Computed values

Task: estimate the r2SCAN0 result for B1 cesium fluoride.
Answer: theoretical least direct gap 8.55 eV, density 4.71 g/cm³ and energy above competing phases -361 meV/atom
In experiments on it, the density is 4.64 g/cm³ (single crystal).

Q: What does HSE06 give for Bi2RhS4Br (space group C2/m)?
A: The theoretical least direct gap is 1.79 eV.